* amorphous InGaZnO4 of low density (4.75 g/cm³), O atom (bonded to 1 In and 2 Ga at 1.82 to 2.23 Å), defect-free, quenched sample 8: HSE06 on r2SCAN geometries (remark: such values missed their lab check; a learned potential made the glass) ¹⁷O quadrupolar coupling constant C_Q 5.31 MHz
* amorphous In-Ga-Zn-O (In:Ga:Zn = 2:1:1), O atom (bonded to 2 In and 2 Ga; 3.56 Å from the defect) at interstitial H (charge +1; as a hydroxyl; nearest metals In at 2.6 Å, In at 2.8 Å, Ga at 2.8 Å, In at 2.9 Å and Ga at 3.1 Å): r2SCAN (remark: such values missed their lab check; a learned potential made the glass) ¹⁷O quadrupolar coupling constant C_Q -3.13 MHz, electric-field-gradient (EFG) asymmetry η 0.70